Computed values

formula, symmetry, case, method, remark, result
cubic CaCd3O4, Pm-3m, -, vdW-DF, -, DOS near EF (about ±0.4 eV) 0.224 states/eV per atom; alloy formation enthalpy from the Fm-3m parent compounds CaO and CdO -16.5 meV per atom
orthorhombic MoRuAu, Fmm2, -, DFT (LDA), -, DOS near EF (about ±0.4 eV) 0.803 states/eV per atom
beta-Sn, I41/amd, -, DFT (PBEsol), -, DOS near EF (about ±0.4 eV) 0.497 states/eV per atom
monoclinic CaMo2O5, P2_1/m, -, DFT (LDA), -, DOS near EF (about ±0.4 eV) 0.437 states/eV per atom
orthorhombic STe2, Fmmm, -, SCAN, doubtful, DOS near EF (about ±0.4 eV) 0.458 states/eV per atom
orthorhombic TaV3Sn4, Amm2, -, DFT (PBEsol), -, DOS near EF (about ±0.4 eV) 0.763 states/eV per atom; Hill shear modulus 52.96 GPa; E_VRH 137.3 GPa; maximum phonon frequency at Γ (simulation cell) 269.0 cm^-1; alloy formation enthalpy from the I4/mmm parent compounds VSn and TaSn 23.24 meV per atom; Hill-averaged Poisson ratio 0.296
tetragonal TaTiHf4Si4, P4/m, -, HSE03, -, DOS near EF (about ±0.4 eV) 0.501 states/eV per atom
hexagonal Co6ZnGaGe4, P6/mmm, -, AM05, -, DOS near EF (about ±0.4 eV) 0.904 states/eV per atom; spin polarization ratio near the Fermi energy -9.59 %; maximum local spin moment 0.421 Bohr magnetons
tetragonal CaInPd2, P4/mmm, -, DFT (PBEsol), -, DOS near EF (about ±0.4 eV) 0.353 states/eV per atom; maximum phonon frequency at Γ (simulation cell) 260.1 cm^-1; alloy formation enthalpy from the Pm-3m parent compounds CaPd and InPd -56.66 meV per atom
orthorhombic V2Mn3, Fmmm, -, DFT (LDA), -, DOS near EF (about ±0.4 eV) 1.160 states/eV per atom
trigonal Sn5Pb4Si3, P3m1, on the lattice of Sn5Ge4Si3, DFT (r2SCAN), -, DOS near EF (about ±0.4 eV) 0.169 states/eV per atom
trigonal W2Zr2S7Se, P3m1, -, DFT (r2SCAN), -, DOS near EF (about ±0.4 eV) 0.259 states/eV per atom
LaAgCuZn3, Amm2, -, PBEsol+D3(BJ), -, DOS near EF (about ±0.4 eV) 0.493 states/eV per atom
orthorhombic VRuIr2O8, Immm, -, DFT (LDA), -, DOS near EF (about ±0.4 eV) 0.529 states/eV per atom; spin polarization ratio near the Fermi energy 16.22 %; maximum local spin moment 0.592 Bohr magnetons
monoclinic InAl6Sb3As4, C2/m, -, SOGGA, -, DOS near EF (about ±0.4 eV) 0.357 states/eV per atom
tetragonal CaFeCoSi2, I-4m2, -, DFT (PBEsol), -, DOS near EF (about ±0.4 eV) 0.655 states/eV per atom; maximum phonon frequency at Γ (simulation cell) 425.2 cm^-1; alloy formation enthalpy from the I4/mmm parent compounds CaFe2Si2 and CaCo2Si2 -10.84 meV per atom
In2BiO2, Fmmm, -, DFT (PBEsol), -, DOS near EF (about ±0.4 eV) 0.317 states/eV per atom; maximum phonon frequency at Γ (simulation cell) 586.6 cm^-1
orthorhombic Ni3Pd3In2Sn4, Imm2, -, DFT (r2SCAN), -, DOS near EF (about ±0.4 eV) 0.373 states/eV per atom; maximum phonon frequency at Γ (simulation cell) 238.2 cm^-1; alloy formation enthalpy from the P6/mmm parent compounds Ni3InSn2 and Pd3InSn2 27.54 meV per atom
tetragonal V8SiGe3, P422, -, hybrid DFT (HSE06), -, DOS near EF (about ±0.4 eV) 0.485 states/eV per atom; Hill shear modulus 88.62 GPa; E_VRH 231.0 GPa; C11 292.0 GPa; C12 187.9 GPa; C13 111.4 GPa
trigonal W3VSi2C6, P3m1, at 2.5 GPa, hybrid DFT (HSE06), -, DOS near EF (about ±0.4 eV) 0.351 states/eV per atom
HfNb3S8, C2/m, -, DFT (LDA), -, DOS near EF (about ±0.4 eV) 0.469 states/eV per atom
MoPt5, P2/m, -, TPSS, -, DOS near EF (about ±0.4 eV) 1.062 states/eV per atom
tetragonal LuAg2In, I4/mmm, -, LDA+U, -, DOS near EF (about ±0.4 eV) 0.329 states/eV per atom
monoclinic HfTaSe4, C2/m, -, r2SCAN+D3(BJ), -, DOS near EF (about ±0.4 eV) 0.339 states/eV per atom
orthorhombic Nb4C3N, Fmm2, -, DFT (PBEsol), -, DOS near EF (about ±0.4 eV) 0.652 states/eV per atom; Hill shear modulus 148.7 GPa; E_VRH 382.6 GPa; maximum phonon frequency at Γ (simulation cell) 592.8 cm^-1; alloy formation enthalpy from the P-6m2 parent compounds NbN and NbC -19.60 meV per atom; Hill-averaged Poisson ratio 0.286
tetragonal NbSiSe, P4/nmm, -, rVV10, -, DOS near EF (about ±0.4 eV) 0.469 states/eV per atom
tetragonal TiAu4, I4/m, -, DFT (r2SCAN), -, DOS near EF (about ±0.4 eV) 0.712 states/eV per atom
BaSrPd4Sn4, P-1, -, hybrid DFT (HSE06), -, DOS near EF (about ±0.4 eV) 0.365 states/eV per atom
orthorhombic Ta2NbVS8, Pmm2, -, r2SCAN+D3(BJ), -, DOS near EF (about ±0.4 eV) 0.316 states/eV per atom; maximum local spin moment 1.360 Bohr magnetons
BaZn, R-3m, -, MS2, -, DOS near EF (about ±0.4 eV) 1.054 states/eV per atom; relative energy E_rel vs. the CsCl-type polymorph -62.31 meV per atom
NiAs-type titanium monosulfide, -, -, PBEsol+SOC, -, DOS near EF (about ±0.4 eV) 0.626 states/eV per atom
tetragonal Ag2CdPbO4, I-42m, -, DFT (r2SCAN), -, DOS near EF (about ±0.4 eV) 0.424 states/eV per atom